BeTe [F-43m] / r2SCAN+rVV10 / energy of formation: -0.5 eV per atom